Simulation summary

According to BEEF-vdW, Pt$_{2}$TiZrSe$_{6}$Te$_{2}$ (Cm, monoclinic) (remark: doubtful: it includes the strain energy of another functional's geometry) has a ZrPtSe$_{3}$Te–TiPtSe$_{3}$Te mixing energy (P3m1 endmembers as reference) of 2.435 meV atom⁻¹. At the DFT-HSE06 level, a (001) film of ZnWO4 (about 8 Å thick ({101} on the underlying tetragonal axes)) shows an EA of 4.7 eV. According to DFT (LDA), a neutral Se-on-S antisite (site 2 of 2) in Hf$_{4}$S$_{2}$Se$_{5}$Te (P3m1, trigonal) (48 atoms per supercell, pure elements as reference) (remark: doubtful: it includes the strain energy of another functional's geometry) has a defect formation enthalpy ΔH$_{f}$ of 0.5 eV. According to DFT (LDA), Zr$_{5}$BSn$_{3}$ (P6$_{3}$/mcm, hexagonal) has a N(E) within ~0.4 eV of E$_{F}$ of 0.623 states/eV per atom. According to DFT-HSE06, the (11-20) surface of BaCdOPo (P63mc) (8.9 Å film) has a nearest-neighbor distance averaged over all atoms of 2.390 Å, a vertical distance between the film's topmost and bottommost nuclei of 8.459 Å and a closest atom–atom distance of 2.113 Å. According to DFT-HSE06, the BiLaO$_{2}$Se(010) surface (P2$_{1}$/m, monoclinic) (4.1-Å-thick slab) has a γ$_{surf}$ of 0.5 J/m². At the DFT-HSE06 level, the GaCoSc$_{2}$(110) surface (Fm$\bar{3}$m, cubic) (6.8-Å-thick slab) (remark: not the ground state; doubtful) shows a vacuum work function of 4.0 eV. According to DFT-HSE06, Hg$_{2}$PCl$_{2}$ (C2/m, monoclinic) has a calculated largest eigenvalue gap in the neighborhood of the Fermi level of 2.520 eV and a calculated HOMO-LUMO gap of 2.520 eV. At the PET-OMAD-S (machine-learned potential) level, the Ag$_{2}$Ba$_{4}$N(010) surface (P2$_{1}$/m, monoclinic) (11.5-Å-thick slab) (remark: doubtful: the cells may differ in a second way, such as a distortion that only some of them made, so their differences needn't come from the stated change) shows a γ$_{surf}$ of 0.2 J/m². According to DFT-HSE06, a neutral Zn vacancy defect (9-fold site) in Zn$_{9}$Pt$_{2}$Y$_{3}$ (C2/m, monoclinic) (28 atoms per supercell, pure elements as reference) (remark: doubtful: it includes the strain energy of another functional's geometry) has a defect formation enthalpy ΔH$_{f}$ of 1.0 eV. According to PBEsol+DMFT, a vanadium dopant on a Mo site (site 4 of 5) in Mo$_{5}$WTa$_{2}$N$_{8}$ (P3m1, trigonal) (20% V doping) has a maximum long-time d-shell magnetic moment in the paramagnetic phase of 0.070 μB and a maximum short-time (τ = 0) d-shell moment of 1.675 μB. At the PET-OMat-S (machine-learned potential) level, Cu3Ge (Pm-3m) shows a volume of 13 Å^3/atom.